First-principles data

Formula; Symmetry; Method; Result; experiment
Lu2TiO5; Pnma; r²SCAN; computed least direct gap 3.48 eV; -
Fr4PdSi2O7; P-1; r²SCAN; "computed least direct gap 2.49 eV; computed band gap with spin-orbit coupling 2.34 eV; computed least direct gap with spin-orbit coupling 2.46 eV"; -
K2HgUI6; R3; HSE06; computed least direct gap 1.98 eV; -
beta-copper(I) iodide; P-3m1; HSE06; "computed least direct gap 2.95 eV; computed band gap with spin-orbit coupling 2.64 eV; computed least direct gap with spin-orbit coupling 2.64 eV"; "CuI (F-43m): band gap = 3.1 eV (approximate value); CuI (γ, F-43m): band gap = 3.1 eV (direct)"
trigonal K3Ca2SnCl9; P-3m1; r²SCAN+rVV10; "computed least direct gap 4.19 eV; computed band gap with spin-orbit coupling 4.08 eV"; -
trigonal Rb3NaPu2O9; P-3m1; HSE06; computed least direct gap 2.80 eV; -
monoclinic U2HfS6; C2/m; HSE06; computed least direct gap 2.05 eV; -
monoclinic CsRbBeBr4; P21/m; HSE06; "computed least direct gap 5.87 eV; computed band gap with spin-orbit coupling 5.80 eV"; -